formula & symmetry & system & theory & remark & result \\
\hline
monoclinic HfO₂ & P2₁/c & interstitial H atom paired with Mg incorporated on the Hf sublattice (Hᵢ–Mg_Hf), net spin moment: 1 μB for charge -2, 0 μB for charge -3, metastable defect configuration for charge -2 & HSE06 & one charge is never the lowest (negative U); the pair isn't bound at some charges; from an extrapolated curve; such values missed their lab check & relaxation energy in charge state -3, from the equilibrium geometry of charge state -2 3.18 eV \\
RhF₆* → RhF₅* + F* on Rh(111) already carrying 7.9 × 10¹⁴ CO/cm² & - & in-plane cell area 1.01 nm² & rev-vdW-DF2 & this method missed its lab check on clean surfaces' barriers; any barrier to entering the layer is left out & ETS relative to the gas-phase reactant -2.33 eV \\
amorphous In-Zn-O with In:Zn = 2:1 & - & O atom (bonded to 4 In at 2.05 to 2.30 Å), quenched structure 3, no defects & HSE06 on r2SCAN geometries & such values missed their lab check; a learned potential made the glass & electric quadrupole coupling constant C_Q of the O-17 nucleus -4.07 MHz \\
F at the (20-21)[1-210] symmetric tilt grain boundary in hcp Ru & - & substituting for Ru, 1.39 solute atoms per nm² & r2SCAN & - & minimum F-Ru distance 2.11 Å; F solute Bader net charge -0.70 e; Δδn (normal expansion, relative to clean GB) -0.02 Å \\